First-principles data

Compound, Symmetry, System, Method, Remark, Result, experiment
CsCl-type IrGa(110) surface, Pm-3m, 8.7 Å thick, r²SCAN, -, work function 5.16 eV, -
Ba4BiSb, I4mm, -, PBE, -, formation energy -0.82 eV per atom, -
AgAuAs2O6, C2/c, -, PBE, -, formation energy -0.76 eV per atom, -
PbF4, I4/mmm, "ultrathin sheet, 3-layer stack", r2SCAN+D3(BJ), -, electron affinity 8.43 eV, -
Ta3C2Si, P63/mmc, -, r²SCAN, -, density of states within about 0.4 eV of the Fermi level 0.436 states/eV per atom, -
PbS(10-10) surface, P63mc, 14.2 Å thick, r²SCAN, -, calculated band gap 0.88 eV, bulk PbS (Fm-3m): band gap 0.4 eV (bulk)
B2 FeRh, Pm-3m, "(110) surface, 12.6 Å film", RPBE, -, work function 4.43 eV, -
Hf2ZrTiS8, P2/m, "ultrathin sheet, 3-layer stack", PBE+D3(BJ), -, calculated band gap 0.56 eV, -
K2PtH4(100) surface, I4/mmm, 5.7 Å thick, PET-OMat-S (machine-learned potential), -, surface energy 0.19 J/m², -
ordered Si0.5Ge0.5(11-20) surface, P3m1, "film thickness: 4.0 Å, termination: H", PBE, -, electron affinity 2.90 eV, -
Bi2Sb2SeSTe4, Cm, "ultrathin sheet, 2-layer stack", optB88-vdW, doubtful, electron affinity 5.57 eV, -
ordered In0.5Ga0.5P, P3m1, "neutral In monovacancy, calculated in a cell of 36 atoms", PBEsol, doubtful, net spin moment of the cell 0.246 μB; largest spin moment on one atom 0.046 μB, -
Ir3Pt, Cmmm, "Zn incorporated on the Pt sublattice, substitution level 1/8", vdW-DF-cx, -, density of states within about 0.4 eV of the Fermi level 1.169 states/eV per atom, -
ZrTiGe2Si2(100) surface, C2, 6.5 Å thick, PBEsol, -, surface energy 1.74 J/m², -
NbWS2Se2, Cm, -, PBE+D3(BJ), -, mean spacing of the layers 6.023 Å, -
MoSe2, -, "Ta incorporated on the Mo sublattice in a sheet, +0.5% in-plane biaxial strain, 1 in 12 substituted", PBEsol, -, lattice constant a 3.283 Å; height between the outermost atoms 3.357 Å; mean distance from the doped site to its 6 nearest neighbours 2.560 Å; change in area per atom 0.000 %, -
ordered Rb0.5Li0.5F(001) surface, C2/c, 3.9 Å thick, HSE06@PBE, -, ionization potential 7.85 eV, -
ScSe, -, "(001) slab, ca. 8 Å thick, outermost scandium exchanged for manganese", PBEsol, -, density of states within about 0.2 eV of the Fermi level 0.391 states/eV per atom; spin polarisation near the Fermi level -50.65 %; largest spin moment on one atom 4.039 μB, -
quartz (SiO2), P3221, "(0001) surface, 5.5 Å thick", PBEsol, -, electron affinity 4.77 eV, "SiO2 (amorphous): electron affinity 0.9 eV (300 K, approximate)"
BaSrZrTiO6, Pmmm, -, PBE, doubtful: it includes the strain energy of another functional's geometry, formation energy -3.16 eV per atom, -
AlN, -, "In incorporated on the Al sublattice, substitution level 1/18", r²SCAN, doubtful, substitution energy 3.75 eV, -
Zn3CdO4, Pm-3m, -, r²SCAN, -, elastic Debye temperature 459.2 K, -
In, P63/mmc, "Sn substituting for In (site 2 of 2), 6.25% Sn", PBE, -, density of states within about 0.4 eV of the Fermi level 0.463 states/eV per atom, -
Sr2VReO6, Fm-3m, -, optB88-vdW, doubtful, density of states within about 0.4 eV of the Fermi level 0.430 states/eV per atom; largest spin moment on one atom 0.680 μB, -